Computed values

A neutral Ge vacancy defect (site 2 of 13) in SnGe13 (P1) (28-atom cell, Sn-rich) was studied in r2SCAN, where its formation energy equals 2.8 eV.
A neutral Ge vacancy defect (next to 4 Nb, 1 Sc and 4 Y) in YScNb2Ge2 (P4mm) (24-atom cell, from the pure elements) was studied in r2SCAN-L (remark: doubtful: it includes the strain energy of another functional's geometry), where its formation energy equals 3.7 eV.